{"compound": "adsorbate-free W(110)", "system": "surface W atom (bonded to 10 W, and to C and Ru of the adsorbate; level with the adsorbate-free surface's top heavy atom) beside intact adsorbed RuCp2, surface coverage 0.88 nm⁻²", "method": "r2SCAN on r2SCAN+rVV10 geometries", "remark": "partly dissociated, with a bond stretched by over 18%", "Bader charge of W (ground state) [e]": 0.23, "Bader charge of W (with the core hole, counting its charge) [e]": -0.37}
{"compound": "sapphire (aluminium oxide)", "system": "pair made of a substitutional N impurity at the O site and a substitutional C impurity at the Al site (N_O–C_Al), defect charge of 0", "method": "r2SCAN", "remark": "such values missed their lab check, which had only other elements", "initial-state Al 2p binding-energy shift from the perfect crystal (one atom 2.3 Å from the defect's centre) [eV]": -0.03, "initial-state Al 2p binding-energy shift from the perfect crystal (one atom 2.5 Å from the defect's centre, the lower in value of 2 sorts there) [eV]": -0.18, "initial-state Al 2p binding-energy shift from the perfect crystal (one atom 2.5 Å from the defect's centre, the higher in value of 2 sorts there) [eV]": 0.09, "initial-state Al 2p binding-energy shift from the perfect crystal (one atom 3.5 Å from the defect's centre) [eV]": -0.84, "initial-state Al 2p binding-energy shift from the perfect crystal (one atom 3.8 Å from the defect's centre) [eV]": -0.50, "initial-state Al 2p binding-energy shift from the perfect crystal (one atom 4.2 Å from the defect's centre) [eV]": -0.54}